First-principles data

Within optB88-vdW, PdPt3Ge2 (No. 26) (remark: doubtful: it includes the strain energy of another functional's geometry) is found to have an energy of formation of -0.29 eV per atom.
The point defect S_{C} (next to 2 W) in YWC2 (No. 62) (1/16 substitution) was studied in r2SCAN, where its substitution energy equals -0.99 eV.
Within r2SCAN, Au substituting for Ni in HfNiSi2 (P4/nmm) (1 in 8) is found to have a substitution energy of 1.65 eV.
Within r2SCAN+rVV10, the point defect Pd_{Si} in dizirconium silicide (No. 140) (1/8 substitution) is found to have a density of states within about 0.4 eV of the Fermi level of 0.654 states/eV per atom.
The point defect Fe_{Sn} in ilmenite zinc tin trioxide (1/8 substitution) was studied in PBEsol, where its net spin moment of the cell equals 4 μB and its largest spin moment on one atom equals 3.083 μB.
A neutral H interstitial in Sc2Se (P-3m1) (27-atom cell) was studied in vdW-DF3-opt2, where its density of states within about 0.4 eV of the Fermi level equals 1.082 states/eV per atom.
the Ca5ZnIn4 (110) surface (No. 123) (10.7 Å thick film) was studied in LDA (remark: doubtful: the cells may differ in a second way, such as a distortion that only some of them made, so their differences needn't come from the stated change), where its density of states within about 0.2 eV of the Fermi level equals 0.566 states/eV per atom.
The point defect Si_{Sb} (next to 2 Au and 3 Se) in AuSb3Se3 (No. 11) (1/12 substitution) was studied in r2SCAN, where its lattice constant a equals 8.094 Å, its lattice constant b equals 3.961 Å, its lattice constant c equals 11.48 Å, its mean distance from the doped site to its 5 nearest neighbours equals 2.520 Å and its change in volume per atom equals -1.224 %.
A neutral S vacancy (site 4 of 4) in ZrNb2MoS8 (Imm2) (24-atom cell) was studied in r2SCAN+D3(BJ) (remark: doubtful: a missing or small moment may come from starting with too little spin, or none), where its net spin moment of the cell equals 0.085 μB and its largest spin moment on one atom equals 0.183 μB.
Zn substituting for Cu in Cu3TaS3Te (R3m) (1 in 12) was studied in r2SCAN, where its lattice constant a equals 8.068 Å, its lattice constant c equals 9.407 Å, its mean distance from the doped site to its 6 nearest neighbours equals 2.612 Å and its change in volume per atom equals 0.451 %.
The neutral point defect V_{Te} (site 1 of 4) in HfZrSe2Te2 (No. 6) (vs. pure elements, 24 atoms/cell) was studied in r2SCAN (remark: doubtful: it includes the strain energy of another functional's geometry), where its defect formation energy equals 3.13 eV.
Within rVV10, an ultrathin sheet of CoTeMoO6 (No. 18) (1L nanosheet) (remark: not the ground state) is found to have an electron affinity of 5.72 eV.
The (110) surface of Ba2Zr3O8 (C2/m) (5.7 Å film) was studied in HSE06, where its calculated band gap equals 4.70 eV.
Sb substituting for Ge (site 4 of 4) in Sn5Ge7 (P-4m2) (1 in 14) was studied in r2SCAN, where its substitution energy equals 0.50 eV.
Within PBEsol, the nickel tungsten oxide (010) surface (No. 14) (7.0 Å thick film) is found to have an electron affinity of 6.38 eV.
the RhNiCu4 (110) surface (No. 123) (7.3 Å thick film) was studied in LDA (remark: doubtful), where its density of states within about 0.2 eV of the Fermi level equals 1.000 states/eV per atom.
The neutral point defect V_{S} (next to 1 Sn and 2 Th) in Rb2ThSnS4 (No. 10) (32-atom supercell) was studied in HSE06, where its calculated widest gap near the Fermi level equals 1.154 eV and its calculated gap between filled and empty levels equals 1.154 eV.
the L12 zirconium trialuminide (111) surface (No. 221) (9.4 Å thick film) was studied in HSE06, where its density of states within about 0.2 eV of the Fermi level equals 0.261 states/eV per atom.
Mn6FeCo5 (No. 71) was studied in PBEsol, where its bulk modulus equals 229 GPa.
Within HSE06, the barium hydride nitride (11-20) surface (No. 164) (5.8 Å thick film) is found to have an ionization potential of 2.24 eV.
Within r2SCAN, the point defect Ga_{Sn} (8-fold site) in Co3Sn2Se2 (No. 166) (1/8 substitution) (remark: doubtful) is found to have a net spin moment of the cell of 13.91 μB.
the Rh4NiZn (100) surface (No. 12) (13.0 Å thick film) was studied in PBEsol, where its work function equals 5.15 eV.
Within r2SCAN, the LaFe2C2 (010) surface (No. 70) (4.3 Å thick film) is found to have a mean distance to the nearest neighbour of 1.984 Å, a distance between the film's outermost nuclei of 2.878 Å and a shortest distance between two atoms of 1.788 Å.
The point defect Zn_{Al} in Sc3AlO (No. 221) (1/8 substitution) was studied in PET-MAD-S 1.6 (machine-learned potential), where its substitution energy equals 0.42 eV.
Sc2Fe2CSn2 (C2/m) was studied in HSE06 (remark: doubtful: it includes the strain energy of another functional's geometry), where its energy of formation equals -0.39 eV per atom.
the ZrMo4 (100) surface (No. 87) (10.7 Å thick film) was studied in r2SCAN, where its work function equals 4.28 eV.
Within PBEsol, the (010) surface of Fe2HfSi2 (Pbcm) (3.5 Å film) is found to have a mean distance to the nearest neighbour of 2.273 Å, a distance between the film's outermost nuclei of 2.829 Å and a shortest distance between two atoms of 2.251 Å.
dibarium silicate (No. 11) was studied in HSE06, where its calculated band gap equals 6.01 eV.
A sheet of TaMoSe4 (Pm) (2 layers) was studied in r2SCAN+D3(BJ)-ATM+SOC, where its work function equals 5.61 eV.
the Al2GeO5 (001) surface (No. 63) (9.4 Å thick film) was studied in WC, where its ionization potential equals 8.13 eV.
the Rh5Zn4Si (101) surface (No. 123) (11.6 Å thick film) was studied in PBEsol, where its surface energy equals 2.32 J/m².
Within r2SCAN, the point defect Cr_{Pt} in L12 Fe3Pt (No. 221) (1/8 substitution) (remark: doubtful) is found to have a density of states within about 0.4 eV of the Fermi level of 0.886 states/eV per atom, a spin polarisation near the Fermi level of -69.14 %, a net spin moment of the cell of 69.19 μB and a largest spin moment on one atom of 3.528 μB.